Computed values

tetragonal NdNi2Sb2 in P4/nmm was studied in DFT-r2SCAN, where its minimum Ni–Sb interatomic distance equals 2.50 Å and its minimum Nd–Ni interatomic distance equals 3.26 Å.
Within r2SCAN+rVV10, monoclinic Y4SnSbTe2 in P2/m is found to have a minimum Y–Sn interatomic distance of 3.02 Å, a minimum Y–Sb interatomic distance of 3.05 Å and a minimum Y–Te interatomic distance of 3.13 Å.
Within DFT-r2SCAN, monoclinic TlCuPSe3 in P21/c is found to have a minimum P–Se interatomic distance of 2.18 Å, a minimum Cu–Se interatomic distance of 2.32 Å and a minimum Tl–Cu interatomic distance of 3.27 Å.
Within DFT-r2SCAN, La2PtAu2 in C2/m is found to have a minimum Pt–Au interatomic distance of 2.77 Å and a minimum La–Pt interatomic distance of 2.99 Å.
Within DFT-r2SCAN, tetragonal NiIrCu2 in P4mm is found to have a minimum Ni–Cu interatomic distance of 2.49 Å, a dNN(Cu–Cu) of 2.50 Å and a minimum Ni–Ir interatomic distance of 2.54 Å.
Within DFT-r2SCAN, TiPd12Al3 in P4/mmm is found to have a minimum Pd–Al interatomic distance of 2.70 Å, a dNN(Pd–Pd) of 2.74 Å and a minimum Ti–Pd interatomic distance of 2.74 Å.
Within DFT-r2SCAN, hexagonal Hf3MnAl3Si2 in P-62m is found to have a minimum Mn–Al interatomic distance of 2.51 Å, a minimum Al–Si interatomic distance of 2.56 Å and a minimum Hf–Mn interatomic distance of 2.71 Å.
Within DFT-r2SCAN, tetragonal CaCuAu3 in I4mm is found to have a minimum Cu–Au interatomic distance of 2.44 Å and a minimum Ca–Cu interatomic distance of 3.12 Å.
orthorhombic ScTi4N6 in Cmcm was studied in DFT-r2SCAN, where its minimum Ti–N interatomic distance equals 1.90 Å and its minimum Sc–N interatomic distance equals 2.17 Å.
Nb2Se3 in C2/m was studied in r2SCAN+rVV10, where its minimum Nb–Se interatomic distance equals 2.57 Å.
tetragonal Ba4GaAs4 in P42/nmc was studied in r2SCAN+rVV10, where its minimum Ga–As interatomic distance equals 2.52 Å and its minimum Ba–Ga interatomic distance equals 3.26 Å.
Within DFT-r2SCAN, Sc2Co3Zn in R-3m is found to have a dNN(Co–Co) of 2.45 Å, a minimum Co–Zn interatomic distance of 2.53 Å and a minimum Sc–Co interatomic distance of 2.86 Å.